DFT results

aqueous-phase Si–N bond scission by F⁻/NH4⁺ in the SiN_x model cluster Si(NH2)(OH)2-NH2, 3 further explicit waters, etchant at 1 mol/L, its parts already together, associative path by ωB97M-V/SMD//B3LYP-D4 (remark: this method missed its lab check) → ΔE_elec of the product complex vs. separated reactants -120.4 kJ mol⁻¹
the aqueous cleavage of the Si-Ge bond of Si(OH)3-Ge(GeH3)3 (a cluster model of SiGe) by HF2⁻, 3 further explicit waters, etchant at 1 mol/L, associative path by ωB97M-V/SMD//B3LYP-D4 (remark: this method missed its lab check) → ΔE_elec of the product complex vs. separated reactants -156.4 kJ mol⁻¹
aqueous Zr-O scission with F⁻ as the etching species (Zr(OH)3-OZr(OH)3 cluster for ZrO2), 1 further explicit water, etchant at 1 mol/L, a path on which the metal first binds the new group by ωB97M-V/SMD//B3LYP-D4 (remark: this method missed its lab check; includes the metal's uptake of water; the metal may hold too few waters; with so few waters the separated reactants lie too high, so the etchant seems too reactive; forms with a further bridge, which can be much lower, were left out) → ΔE_elec of the product complex vs. separated reactants -99.2 kJ mol⁻¹
breaking of the silicon-silicon bond in SiF3-Si(OH)3 (a molecular model of silicon) by HF under aqueous conditions, 3 further explicit waters, etchant at 1 mol/L, associative path by ωB97M-V/SMD//B3LYP-D4 (remark: this method missed its lab check) → ΔE_elec of the product complex vs. separated reactants -199.4 kJ mol⁻¹
Si-N cleavage reaction in the SiN_x wet etch by aqueous H3PO4 (model cluster SiF3-NHSi(NH2)3), 3 further explicit waters, etchant at 1 mol/L, associative path by ωB97M-V/SMD//B3LYP-D4 (remark: this method missed its lab check) → ΔE_elec of the product complex vs. separated reactants -144.0 kJ mol⁻¹
H3PO4 attack on a Hf(OH)3-OHf(OH)3 cluster representing HfO2 with Hf–O bond rupture in aqueous medium, 4 further explicit waters, etchant at 1 mol/L, a path on which the metal first binds the new group by ωB97M-V/SMD//B3LYP-D4 (remark: this method missed its lab check; includes the metal's uptake of water; the metal may hold too few waters; forms with a further bridge, which can be much lower, were left out) → ΔE_elec of the product complex vs. separated reactants -224.7 kJ mol⁻¹
aqueous cleavage of the Si-N bond of SiCl(OH)2-NHSiH3 (a cluster model of nitride with leftover Cl) by OH⁻ with N(CH3)4⁺, 3 further explicit waters, etchant at 1 mol/L, its parts already together, associative path by ωB97M-V/SMD//B3LYP-D4 (remark: this method missed its lab check) → ΔE_elec of the product complex vs. separated reactants -130.7 kJ mol⁻¹
Si-O bond breaking by H2O in the water-solvated Si(OSiH3)F2-OSiH3 cluster model of SiO2, 6 further explicit waters, in pure water, associative path by ωB97M-V/SMD//B3LYP-D4 (remark: this method missed its lab check) → ΔE_elec of the product complex vs. separated reactants -29.4 kJ mol⁻¹
rupture of the Si–N linkage of Si(OH)3–NHSi(NH2)3 (a molecular model of silicon nitride) on reaction with the F⁻ ion in water, 3 further explicit waters, etchant at 1 mol/L, associative path by ωB97M-V/SMD//B3LYP-D4 (remark: this method missed its lab check) → ΔE_elec of the product complex vs. separated reactants -72.0 kJ mol⁻¹
Si–Ge bond cleavage in SiH2(GeH3)-GeH3 (a cluster model of SiGe) by aqueous F⁻ in the presence of NH4⁺, 3 further explicit waters, etchant at 1 mol/L, its parts already together, associative path by ωB97M-V/SMD//B3LYP-D4 (remark: this method missed its lab check) → ΔE_elec of the product complex vs. separated reactants -69.8 kJ mol⁻¹
H3PO4 attack on an InCl2(H2O)-SbH2 cluster representing InSb with In–Sb bond rupture in aqueous medium, 3 further explicit waters, etchant at 1 mol/L, a path on which the metal first binds the new group by ωB97M-V/SMD//B3LYP-D4 (remark: this method missed its lab check; includes the metal's uptake of water; the metal may hold too few waters) → ΔE_elec of the product complex vs. separated reactants -37.3 kJ mol⁻¹
HF/H3PO4-induced Si–O scission in Si(OSiH3)(OH)2-OSiH3 (a cluster mimicking SiO2) in aqueous medium, 3 further explicit waters, etchant at 1 mol/L, its parts already together, associative path by ωB97M-V/SMD//B3LYP-D4 (remark: this method missed its lab check) → ΔE_elec of the product complex vs. separated reactants -55.7 kJ mol⁻¹